Calculated properties

ωB97M-V/C-PCM//B3LYP-D4 predicts that Si–N bond cleavage in Si(NH$_2$)$_2$F-NHSiH$_3$ (silicon nitride cluster model) via acid hydrolysis with aqueous H$_3$O⁺ (microsolvated by 3 extra waters, 1 mol/L etchant, associative route) (remark: this method missed its lab check; probably overstates the barrier, as another protonated group would leave first; ωB97M-V's Si-N barriers are far below those from measured etch rates) has a Gibbs energy of activation at 25 °C taken as the largest increase from the reactants or any preceding minimum of 41.3 kJ/mol and a per-bond log10 TST rate (rate in s⁻¹) for 1 M etchant at T = 25 °C of 5.6. LC-ωPBE-D3(BJ)/SMD//B3LYP-D4 predicts that the combined attack of HF and H$_3$O⁺ on Si(OH)$_3$–OB(OH)$_2$ with Si–O bond rupture in water (molecular model of borosilicate glass) (3 more waters included explicitly, 1 mol dm⁻³ etchant with its components already associated, proceeds associatively, not by the lowest path found) (remark: this method missed its lab check) has a Gibbs energy of activation at 25 °C taken as the largest increase from the reactants or any preceding minimum of 65.4 kJ/mol. LC-ωPBE-D3(BJ)/SMD//B3LYP-D4 predicts that the bond-cleaving attack of HF, accompanied by AcOH, on the Si–N bond of the Si3N4 cluster model Si(NHSiH$_3$)$_3$-NH$_2$ in water (associative route in 1 M pre-associated etchant with 3 extra explicit solvent waters) (remark: this method missed its lab check; ωB97M-V's Si-N barriers are far below those from measured etch rates) has a Gibbs energy of activation at 25 °C taken as the largest increase from the reactants or any preceding minimum of 29.0 kJ/mol and a log10 of the reaction rate per bond in 1/s from the Eyring equation at 25 °C with the preassociated etchant complex at 1 M of 7.7. r2SCAN-D4/SMD//B3LYP-D4 gives the rupture of the Ti–O linkage of Ti(OH)$_3$–OSi(OH)$_3$ (a molecular model of titanium silicate) on reaction with HCl in water (pathway with the new ligand coordinating to the metal first, 3 additional explicit waters, preformed etchant complex at 1 mol/L) (remark: this method missed its lab check; the metal has fewer neighbors than in many solids, so may react far more easily than its film; the metal may hold too few waters; ωB97M-V's barriers on metals are below measured ones; forms with a further bridge, which can be much lower, were left out) a Gibbs energy of activation at 25 °C taken as the largest increase from the reactants or any preceding minimum of 34.1 kJ/mol and a log10 of the reaction rate per bond in 1/s from the Eyring equation at 25 °C with the preassociated etchant complex at 1 M of 6.8.